- Mn3FeCo4 in P4/mmm: r2SCAN bulk modulus B 205 GPa